DFT results

r2SCAN+rVV10 predicts that the band of the bend of OH bonded to Hf and In (the lower in wavenumber of 2 such; one mode per cell) at the reacting site after the step O-H* + InMe3 → O-InMe2* + CH4 on OH-covered monoclinic HfO₂(-111) (2.3 terminal OH nm⁻², 2.3 bridging OH nm⁻²) (cell area 1.3 nm²) (remark: not checked against measurements; noisy force constants; the product may have lower forms) has an IR intensity per cell from the dynamic dipole normal to the surface of 0.7 km/mol.

rev-vdW-DF2 gives the band of the O-H stretch of weakly hydrogen-bonded OH bonded to three La (the lower in wavenumber of 2 such; one mode per cell) at the reacting site before the step O-H* + O-HfCl3* → (O)2HfCl2* + HCl (earlier: HfCl4 binds at O-H and loses Cl as HCl) on hydroxylated (0001) face of La₂O₃ in the hexagonal phase with an areal density of 10.0 OH per nm² (cell area 1.2 nm²) (remark: not checked against measurements; one of several forms of this termination) an IR intensity per cell from the dynamic dipole normal to the surface of 27 km/mol.

GGA-PBEsol predicts that the band of the symmetric C-H stretch of CH3 bonded to C (3 modes per cell) at the reacting site after the step O-H* + Si(OEt)4 → O-Si(OEt)3* + EtOH on amorphous InGaZnO₄ surface carrying 6.9 × 10¹⁴ OH/cm² (cell area 1.2 nm²) (remark: not checked against measurements; one small patch, and a learned potential made the glass; the product may have lower forms; rough, from few k-points) has an IR intensity per cell summed over both in-plane directions of 52 km/mol.

GGA-PBEsol gives the band of the symmetric N-C stretch of CH3 bonded to N (4 modes per cell) at the reacting site after the step Ti(NMe2)4 → Ti(NMe2)3* + NMe2* on Ru(0001) with no preadsorbed species (cell area 1.0 nm²) (remark: not checked against measurements; the product may have lower forms) an IR intensity per cell from the dynamic dipole normal to the surface of 38 km/mol.

GGA-PBEsol predicts that the band of the umbrella of CH3 bonded to three Mo (mixed with the antisymmetric deformation of CH3 bonded to three Mo; one mode per cell) at the reacting site before the step Me* + H* → CH4 (earlier: CH4 dissociates at a bond to H) on Mo(110) with no preadsorbed species (cell area 1.1 nm²) (remark: not checked against measurements) has an IR intensity per cell from the dynamic dipole normal to the surface of 10 km/mol.

GGA-PBEsol predicts that the band of the N-H stretch of hydrogen-bonded NH2 bonded to Hf and Si (the higher in wavenumber of 2 such; one mode per cell) at the reacting site after the step N-HfCl(NH2)2* + NH3 → N-Hf(NH2)3* + HCl (earlier: HfCl4 binds at N-H and loses Cl as HCl, then NH3 replaces the grafted group's Cl with NH2, releasing HCl (twice)) on β-phase Si₃N₄ (0001) surface with areal densities of 6.0 NH₂/nm² and 6.0 NH/nm² (cell area 1.5 nm²) (remark: not checked against measurements; the product may have lower forms; rough, from few k-points) has an IR intensity per cell summed over both in-plane directions of 460 km/mol.

r2SCAN+rVV10 gives the band of the Hf-Cl stretch of Cl bonded to Hf (mixed with the Hf-O stretch of OH bonded to Hf and Si; the lower in wavenumber of 2 such; one mode per cell) at the reacting site after the step O-HfCl3* + MeOH → O-HfCl2(OMe)* + HCl (earlier: HfCl4 binds at O-H and loses Cl as HCl) on hydroxylated (101) face of α-cristobalite SiO₂ with 4.9 OH nm⁻² present as single silanols (cell area 1.6 nm²) (remark: not checked against measurements; the product may have lower forms; less sure, as it couples to atoms that were held) an IR intensity per cell from the dynamic dipole normal to the surface of 6.0 km/mol.

r2SCAN+rVV10 gives the band of the Si-Si stretch of SiH3 bonded to Si (mixed with the Si-Si stretch of SiH2 bonded to two Si; motion of the slab's own bonds; one mode per cell) at the reacting site before the step Si2H5* → SiH* + SiH4(g) (at two bonded surface atoms (Si-Si2H5 and Si-H)) on Si(110) surface with all other sites capped by H (cell area 1.3 nm²) (remark: not checked against measurements; less sure, as it couples to atoms that were held) an IR intensity per cell from the dynamic dipole normal to the surface of 0.3 km/mol.

GGA-PBEsol predicts that the band of the Ge-H stretch of GeH bonded to three Ge (one mode per cell) at the reacting site after the step AsH3(g) → AsH2* + H* (at the two atoms of one dimer (bare Ge and bare Ge)) on clean Ge(001)-(2×1) surface (cell area 2.6 nm²) (remark: not checked against measurements; the product may have lower forms) has an IR intensity per cell from the dynamic dipole normal to the surface of 17 km/mol.

rev-vdW-DF2 predicts that the band of the bend of OH bonded to Hf and two Zr (the lower in wavenumber of 2 such; one mode per cell) at the reacting site after the step O-H* + HfCl4 → O-HfCl3* + HCl on hydroxylated monoclinic ZrO2(001), with 7.5 bridging OH per nm² (1.1 nm² cell) (remark: not checked against measurements; the product may have lower forms; less sure, as it couples to atoms that were held) has an IR intensity per cell from the dynamic dipole normal to the surface of 1.2 km/mol.

GGA-PBEsol gives the band of the Hf-O stretch of OH bonded to Hf (one mode per cell) at the reacting site after the step O-H* + O-Hf(OH)3* → (O)2Hf(OH)2* + H2O (earlier: HfCl4 binds at O-H and loses Cl as HCl, then H2O replaces the grafted group's Cl with OH, releasing HCl (three times)) on (0001)-oriented α-Al₂O₃ with a hydroxylated surface (15.3 bridging OH sites/nm²) (cell area 1.4 nm²) (remark: not checked against measurements; the product may have lower forms) an IR intensity per cell from the dynamic dipole normal to the surface of 110 km/mol.

rev-vdW-DF2 gives the band of the rock of CH3 bonded to N (the highest in wavenumber of 3 such; one mode per cell) at the reacting site after the step SiMe3(NMe2) → SiMe3* + NMe2* on W(110) with 0.5 ML O in threefold hollows, (2×1) (cell area 1.1 nm²) (remark: not checked against measurements; the product may have lower forms) an IR intensity per cell from the dynamic dipole normal to the surface of 2.1 km/mol.

GGA-PBEsol gives the band of the scissor of CH2 bonded to two C (2 modes per cell) at the reacting site after the step Ru(EtCp)2 → C14H17Ru* + H* (Ru(EtCp)2 dissociates at a C-H bond of an ethyl's CH3) on bare Ir(111) (1.0 nm² cell) (remark: not checked against measurements; the product may have lower forms) an IR intensity per cell from the dynamic dipole normal to the surface of 2.6 km/mol.